DFT-r2SCAN predicts that the strontium platinum germanide SrPt$_2$Ge$_2$ (I4/mmm, #139) has a resistivity × MFP, worst axis of 38.5 ×10⁻¹⁶ Ω m².

DFT-r2SCAN gives Ca2Co2RhIr2B4 (Fmmm) a resistivity × MFP, worst axis of 20.9 ×10⁻¹⁶ Ω m².

DFT-r2SCAN predicts that the Ca-Au-In compound Ca$_2$Au$_2$In$_3$ (C2/m, #12) has a resistivity × MFP, worst axis of 20.1 ×10⁻¹⁶ Ω m².

DFT-r2SCAN gives the V-Pd-Pt compound VPd$_2$Pt$_6$ (C2/m, #12) a resistivity × MFP, worst axis of 15.3 ×10⁻¹⁶ Ω m².

DFT-r2SCAN gives the niobium tungsten boride NbWB (Cmcm, #63) a resistivity × MFP, worst axis of 16.6 ×10⁻¹⁶ Ω m².

r²SCAN+rVV10 predicts that ScTeS (Cmcm, #63) has a resistivity × MFP, worst axis of 115 ×10⁻¹⁶ Ω m².

DFT-r2SCAN gives Tb2ReB6 (Pbam) a resistivity × MFP, worst axis of 111 ×10⁻¹⁶ Ω m².

DFT-r2SCAN gives V2Cr2C3 (C2/m) a resistivity × MFP, worst axis of 21.8 ×10⁻¹⁶ Ω m².

DFT-r2SCAN gives the Y-Mn-Fe compound Y$_2$MnFe$_2$ (Pmmn, #59) a resistivity × MFP, worst axis of 56.0 ×10⁻¹⁶ Ω m².

DFT-r2SCAN predicts that Y3SiS2 (Immm) has a resistivity × MFP, worst axis of 26.1 ×10⁻¹⁶ Ω m².

DFT-r2SCAN gives the Sr-In compound Sr$_5$In$_9$ (R$\bar{3}$m, #166) a resistivity × MFP, worst axis of 76.3 ×10⁻¹⁶ Ω m².

DFT-r2SCAN gives the Fe-Cu-Zn compound Fe$_4$CuZn$_5$ (P4/mmm, #123) a resistivity × MFP, worst axis of 25.3 ×10⁻¹⁶ Ω m².

DFT-r2SCAN gives the Mg-Zn-Ga compound MgZnGa$_6$ (P4/mmm, #123) a resistivity × MFP, worst axis of 8.79 ×10⁻¹⁶ Ω m².

DFT-r2SCAN gives the Nb-Ag-Au compound NbAg$_2$Au$_8$ (C2/m, #12) a resistivity × MFP, worst axis of 41.6 ×10⁻¹⁶ Ω m².

DFT-r2SCAN gives PtAu2Zn3 (P4/mmm) a resistivity × MFP, worst axis of 10.7 ×10⁻¹⁶ Ω m².

r²SCAN+rVV10 predicts that La$_6$GeSb$_2$Te$_3$ (C2/m, #12) has a resistivity × MFP, worst axis of 31.0 ×10⁻¹⁶ Ω m².